Calculated properties

## Ir4Ga3Al intermetallic (#123), neutral H_{i} center, 32-atom supercell
HSE06 results
electronic density of states near the Fermi level (within about 0.4 eV): 0.203 states/eV per atom

## hafnium zirconium titanium nitride Hf4Zr2TiN7 (#160)
mTASK results
electronic density of states near the Fermi level (within about 0.4 eV): 0.301 states/eV per atom

## Hf2ZrIr9 intermetallic (#123)
vdW-DF-C09 results
electronic density of states near the Fermi level (within about 0.4 eV): 0.747 states/eV per atom

## Mg2Y3Au3In intermetallic (#8)
r2SCAN results
electronic density of states near the Fermi level (within about 0.4 eV): 0.621 states/eV per atom

## titanium telluride Ti3Te5 (#2)
BEEF-vdW results
electronic density of states near the Fermi level (within about 0.4 eV): 0.754 states/eV per atom

## SrAu6Ga4 (P-6m2), neutral Au vacancy (4-fold site), 33-atom cell
r2SCAN results
electronic density of states near the Fermi level (within about 0.4 eV): 0.334 states/eV per atom

## AgCuGa4 intermetallic (#123), Zn_{Ag} center, substituted fraction x = 1/4
PBEsol results
electronic density of states near the Fermi level (within about 0.4 eV): 0.301 states/eV per atom

## Au4CuInSn6 (P1), neutral Sn vacancy (next to 4 Au and 2 Cu), 24-atom cell
HSE06 results
electronic density of states near the Fermi level (within about 0.4 eV): 0.356 states/eV per atom

## Sr6AgIn (C2/m), neutral In-on-Sr antisite (13-fold site), 32-atom cell
HISS results
electronic density of states near the Fermi level (within about 0.4 eV): 0.769 states/eV per atom

## vanadium tin germanide V6SnGe (#200), Ga_{Sn} center, substituted fraction x = 1/4
r2SCAN results
electronic density of states near the Fermi level (within about 0.4 eV): 1.242 states/eV per atom

## La6SnBi intermetallic (#123), neutral v_{La} center (next to 4 Bi and 8 La), 32-atom supercell
PBEsol results
electronic density of states near the Fermi level (within about 0.4 eV): 1.233 states/eV per atom

## magnesium palladium platinum boride Mg2Pd4Pt2B (#139)
optB86b-vdW results
electronic density of states near the Fermi level (within about 0.4 eV): 0.513 states/eV per atom

## scandium platinum selenide Sc6PtSe5 (#12), neutral v_{Se} center (site 1 of 3), 36-atom supercell
r²SCAN+SOC results
electronic density of states near the Fermi level (within about 0.4 eV): 0.491 states/eV per atom

## HfTe3 (P21/m)
vdW-DF3-opt2 results
electronic density of states near the Fermi level (within about 0.4 eV): 0.337 states/eV per atom

## PdPS (P213)
r2SCAN results
electronic density of states near the Fermi level (within about 0.4 eV): 0.422 states/eV per atom

## Hf5In intermetallic (#123), Sc_{Hf} center (site 3 of 3), substituted fraction x = 1/20
OFR2 results
electronic density of states near the Fermi level (within about 0.4 eV): 1.048 states/eV per atom

## A15 niobium-germanium, Mn_{Nb} center, substituted fraction x = 1/24
PBEsol results
electronic density of states near the Fermi level (within about 0.4 eV): 1.051 states/eV per atom
spin polarisation in the vicinity of the Fermi level: -2.22 %
net spin magnetic moment per cell: 0.420 μB
maximum local spin moment: 0.618 μB

## Ti2Rh intermetallic (#139), Sr_{Rh} center, substituted fraction x = 1/9
HISS results
electronic density of states near the Fermi level (within about 0.4 eV): 0.423 states/eV per atom

## tantalum molybdenum carbide TaMo2C2 (#12)
PBEsol results
electronic density of states near the Fermi level (within about 0.4 eV): 0.488 states/eV per atom
modulus of rigidity (Hill average): 132.4 GPa
Young's modulus E in the Hill approximation: 347.0 GPa
polycrystalline Poisson's ratio ν (Hill average): 0.311
polycrystalline P-wave velocity: 6.554 km/s
transverse acoustic velocity v_T in polycrystalline form: 3.435 km/s

## B2CLu (#55), S_{C} center, substituted fraction x = 1/8
r²SCAN+SOC results
electronic density of states near the Fermi level (within about 0.4 eV): 0.186 states/eV per atom

## scandium nickel boride Sc2Ni6B (#225), Ga_{B} center, substituted fraction x = 1/4
PBEsol results
remark: doubtful: the average over energy may be far from the value at the Fermi level itself, and can even change the other way
electronic density of states near the Fermi level (within about 0.4 eV): 0.508 states/eV per atom

## ZrCuAl2 intermetallic (#123)
r²SCAN-L results
electronic density of states near the Fermi level (within about 0.4 eV): 0.402 states/eV per atom

## Y5Ru2Ga intermetallic (#69), Cd_{Ga} center, substituted fraction x = 1/4
PBEsol results
electronic density of states near the Fermi level (within about 0.4 eV): 0.765 states/eV per atom

## strontium cobalt palladium nitride Sr2CoPdN (#123), K_{Sr} center, substituted fraction x = 1/12
r²SCAN+rVV10+SOC results
electronic density of states near the Fermi level (within about 0.4 eV): 0.419 states/eV per atom